DFT results

## Mn₆MgInC₂ [Fm-3m]
r²SCAN results
density of states within about 0.4 eV of the Fermi energy: 0.441 states/eV per atom
near-EF spin polarization: -27.20 %
largest atomic spin magnetic moment: 3.477 Bohr magnetons

## L10 MgIn (1 1 0), thickness t = 6.9 Å
DFT-LDA results
density of states within about 0.2 eV of the Fermi energy: 0.526 states/eV per atom

## CoAuCuIn [F-43m], Al_{Au}, x_Al = 12.5%
DFT-LDA results
density of states within about 0.4 eV of the Fermi energy: 0.708 states/eV per atom

## GeSi₇ [Amm2], Siᵢ[0], 32 atoms per supercell
DFT-LDA results
computed widest DOS gap near the Fermi level EF: 0.362 eV
computed occupied-unoccupied gap: 0.000 eV

## Ga₂AlAsSb₂ (1 0 0) [Imm2], thickness t = 8.6 Å
HSE06@PBE results
computed bandgap: 1.08 eV

## BaSrZrGeO₆ [F-43m], Sr_{Ba}[0], 40-atom cell, μi = μi(pure element)
TPSS results
remark: doubtful: it includes the strain energy of another functional's geometry
defect formation enthalpy ΔHf: -0.17 eV

## ZnHgSTe [P3m1]
r²SCAN results
a: 4.258 Å
c-axis length: 6.946 Å

## beta-Sn₃N₄ [P6₃/m], C_{N} (site 1 of 2), 1-in-16 replacement
GGA-PBEsol results
total spin moment ms of the cell: 1 Bohr magnetons
largest atomic spin magnetic moment: 0.371 Bohr magnetons

## PdNiSi₂ [P2₁]
GGA-PBEsol results
a: 4.502 Å
unit-cell edge length b: 4.822 Å
c-axis length: 4.658 Å
density ρ: 7.275 g/cc
mean nearest-neighbor separation: 2.402 Å
β (conventional cell): 92.34 degrees

## Ti₂V₂CN (1 0 0) [C2/m], thickness t = 6.8 Å
optB88-vdW results
computed bandgap: 0.00 eV

## Li3Ga2 [R-3m], Al substituting for Ga, 1 in 14
GGA-PBE results
density of states within about 0.4 eV of the Fermi energy: 0.179 states/eV per atom

## Hf₃ZrN₄ (11-20) [R-3m], thickness t = 8.0 Å
GGA-PBE results
density of states within about 0.2 eV of the Fermi energy: 0.511 states/eV per atom